Computed values

MgIn3 in Pm-3m by SCAN (remark: doubtful) => mean Fermi velocity ⟨vF⟩ 13.42 10⁵ m/s
GaAg3 in P-6m2, on the lattice of AuAg3 by r2SCAN meta-GGA (remark: doubtful) => mean Fermi velocity ⟨vF⟩ 11.45 10⁵ m/s
L12 lanthanum tristannide in Pm-3m by HISS => mean Fermi velocity ⟨vF⟩ 7.109 10⁵ m/s
NbAu in Pmma, on the lattice of NbPt by DFT-LDA (remark: doubtful) => mean Fermi velocity ⟨vF⟩ 4.363 10⁵ m/s